We ran HSE06 ΔSCF on r²SCAN geometries on an O atom (neighbours Ga at 1.96 Å (which has 6 O), In at 2.10 Å (6 O), In at 2.14 Å (5 O); 2.59 Å from the defect) at interstitial H (charge -1; as H on metal; nearest metals In at 1.8 Å, In at 1.8 Å, Ga at 2.7 Å, Ga at 3.1 Å and In at 3.2 Å) in a-InGaZnO<sub>4</sub> (remark: not checked against measurements; a learned potential made the glass; usually not the lowest form at this charge; without the cell's charged background, about 0.2 eV higher per unit of positive charge) and found that its O 1s XPS binding energy shift vs. the mean over O atoms in the defect-free film is -1.06 eV.